Calculated properties

We ran r2SCAN molecular dynamics on the Ga recoil in GaP (gallium(III) phosphide) [F-43m] (single 14.3 eV recoil event in a 144-atom cell at 0 K, 4-fold P coordination, launched ~3° from [110] and 38° from the vector to a bonded neighbour, initial line of flight passing 0.2 Å from the Ga atom 3.9 Å ahead) and found that its final number of gallium vacancies (V_Ga) is 1, its final number of phosphorus vacancies (V_P) is 0.00, its total number of atoms left in interstitial, off-lattice or antisite positions is 1, its like-atom replacement count is 0.00 and its final PKA displacement is 4.6 Å.